Computed values

We ran rev-vdW-DF2 on SiClCH3 on Co(0001) and found that its shortest adsorbate-to-substrate Si–Co bond distance is 2.23 Å, its shortest adsorbate-to-substrate Cl–Co bond distance is 2.47 Å, its r(C–H) within the adsorbate is 1.10 Å, its r(C–Si) within the adsorbate is 1.88 Å and its r(Si–Cl) within the adsorbate is 2.24 Å.